With PBEsol, we obtain for O substituting for N (next to 3 V and 3 Zr) in Zr2Ti2VN5 (R3m) (1 in 20) a lattice constant a of 3.064 Å, a lattice constant c of 37.42 Å, a mean distance from the doped site to its 6 nearest neighbours of 2.270 Å and a change in volume per atom of 0.276 %.

Calculations on Cr<sub>3</sub>Ru (P4/mmm, tetragonal) with SevenNet-l3i5 (machine-learned potential) (remark: doubtful: it relaxed to a cell whose proportions differ from the given one's by over 8%) yield a bulk modulus of 222 GPa.

With WC, we obtain for a neutral Bi-on-La antisite in BaLaNiBiO6 (Cm) (40-atom cell, from the pure elements) (remark: doubtful: it includes the strain energy of another functional's geometry) a formation energy of 5.79 eV.

Calculations on a neutral aluminum vacancy in Al<sub>2</sub>Se<sub>5</sub> (C2/m, monoclinic) (42-site supercell) with LDA (remark: doubtful: the cell's symmetry or starting geometry may have kept it from a lower structure) yield a computed widest gap near the Fermi level of 1.031 eV and a computed gap between filled and empty levels of 0.000 eV.